GeO5W in #51, +1% uniaxial strain along [100] by DFT-PBE -> distance from Ge to its farthest first-shell neighbor 1.997 Å, average lateral strain -0.291 %
GeTe4Zr in #36 by r2SCAN+rVV10 -> electron effective mass 0.36 mₑ
O6SnSr2Ta in #225 by MACE-MPA-0 (machine-learned potential) -> enthalpy of formation -2.66 eV atom⁻¹
C5GeSn6 in #146 by DFT-PBEsol -> mean atomic volume 17.6 A^3/atom
PbZr3O4F6 in Fm-3m, at 16 GPa by DFT-PBEsol -> mean atomic volume 10.7 A^3/atom
C3Si5 in #8 by DFT-PBE -> D(E) averaged from about 0.2 eV below to about 0.2 eV above E_F 0.111 states/eV per atom
HfZr4C2N3 in Cm, -0.8% biaxial strain in the (001) plane by DFT-PBE -> D(E) averaged from about 0.2 eV below to about 0.2 eV above E_F 0.249 states/eV per atom, strain energy 2.676 meV atom⁻¹, average of the two in-plane principal stresses (tension taken as positive) -4.407 GPa
AlN2Y in #166 by PET-OMat-S (machine-learned potential) -> stiffness matrix element C44 94.46 GPa, polycrystalline Poisson's ratio ν (Hill average) 0.303, polycrystalline longitudinal sound velocity 7.414 km s⁻¹, polycrystalline transverse sound velocity 3.939 km s⁻¹, Θ_D (elastic) 579.8 K
CoH2O2 in #8 by DFT (LDA) -> net magnetization 0.60 μB per atom
phenacite-type Ge3N4, started as P63 by r2SCAN+rVV10 -> mean atomic volume 12.5 A^3/atom
ordered In0.75Al0.25N in #6, +1% uniaxial strain along [100] by DFT (r2SCAN) -> lattice parameter a 5.613 Å, lattice constant b 3.410 Å, c lattice constant 5.957 Å, theoretical density 6.225 g cm⁻³, average distance from each atom to its closest neighbor 2.025 Å, shortest In–neighbor distance in the first coordination shell 2.119 Å
Ag4CSSr in #187 by SevenNet-l3i5 (machine-learned potential) -> mean atomic volume 21.1 A^3/atom
AsGaIn2N2 in #156, -1% uniaxial strain along [0001] by DFT-PBE -> mean atomic volume 18.3 A^3/atom
GeSi2N4 in P21/m, -1.5% biaxial strain in the (001) plane by HSE06@PBE -> calculated minimum direct band gap 5.445 eV
ordered InSe0.5S0.5, nanosheet by DFT (r2SCAN) -> mean in-plane stiffness (2D Young's modulus) 56.01 N/m
ordered Ba0.5Ca0.5TiO3 in #63 by LAK (remark: doubtful) -> electron effective mass 0.71 mₑ
HfNbO6Ti in #156 by MACE-MPA-0 (machine-learned potential) -> mean atomic volume 10.4 A^3/atom
paraelectric LiNbO3 in #167, at 8 GPa by DFT-PBEsol -> electron effective mass 0.59 mₑ
ordered NaBr0.75Cl0.25 in #221 by DFT-PBE -> harmonic mean of the directional hole effective masses 1.108 mₑ
Cu2O3Sr in #65, -2% biaxial strain in the (001) plane by DFT-PBE -> D(E) averaged from about 0.2 eV below to about 0.2 eV above E_F 0.306 states/eV per atom, strain energy 14.91 meV atom⁻¹
CGe2Sn3 in #119 by vdW-DF-cx -> enthalpy of formation 0.48 eV atom⁻¹
NbO2 in #141 by vdW-DF2 -> D(E) averaged from about 0.2 eV below to about 0.2 eV above E_F 0.290 states/eV per atom, energy difference ΔE with respect to the C2/m phase 28.70 meV atom⁻¹
ordered PbS0.5Se0.5 in #166 by TPSS -> mean atomic volume 28.0 A^3/atom
cubic BaTiO3 in Pm-3m by vdW-DF-cx -> calculated energy band gap 1.77 eV; vs experiment: band gap = 3.41 eV (thermal gap from high-temperature equilibrium conductivity (above 600 C), conductivity minimum vs PO2)